Computed values

When monoclinic MgAs₂O₆ in C2/m is calculated with DFT-r2SCAN, the lowest Γ-point phonon frequency excluding acoustic modes (imaginary reported as negative) is 87.24 cm⁻¹, the ε_∞ (isotropic average) is 3.183 and the zero-frequency electronic refractive index (directional average) is 1.784. When BaMg3Te4 in P4/mmm is calculated with DFT-r2SCAN, the calculated lowest direct band-gap energy E_dir is 1.063 eV. When MgZn2O3 in I-4m2 (at 5 GPa) is calculated with DFT-PBEsol, the volume per atom is 11.4 Å³/atom. We ran PBEsol+D3(BJ) on rhombohedral SnAg₂GeBr₆ in R3 (ε_[0001] = -4.5%, uniaxial) and found that its calculated lowest direct band-gap energy E_dir is 2.588 eV. When tetragonal Al₂PAs in P4̄m2 is calculated with DFT-PBEsol, the calculated lowest direct band-gap energy E_dir is 1.316 eV. We ran r2SCAN+SOC on tetragonal ZnPt₂ScLa in I4̄m2 (biaxial ε_∥ = -1.5%, (001) plane) and found that its density of electronic states g(E) within roughly 0.2 eV on either side of the Fermi level is 0.610 states/eV per atom, its ΔE vs. the undeformed cell is 3.789 meV atom⁻¹ and its average of the two in-plane principal stresses (tension taken as positive) is -2.074 GPa. When hexagonal GeSiC₂ in P6̄m2 (under an applied pressure of 6 GPa) is calculated with rev-vdW-DF2, the calculated lowest direct band-gap energy E_dir is 1.413 eV. We ran GAM on trigonal ScLiTe₂ in P3̄m1 and found that its conduction-band effective mass is 0.69 m₀. We ran DFT-HSE06 on orthorhombic ZnAu₂Mg₃ in Cmmm and found that its calculated bandgap is 0.00 eV. When trigonal SnHfS₂Se₂ in P3̄m1 (biaxial ε_∥ = -1.5%, (0001) plane) is calculated with DFT (LDA), the volume per atom is 21.9 Å³/atom. We ran SCAN on tetragonal Mo₃V₄Hf in P4/mmm and found that its calculated bandgap is 0.00 eV. We ran DFT-r2SCAN on orthorhombic CoYLa in Immm and found that its longest La–X distance (X = first-shell neighbor) is 2.608 Å.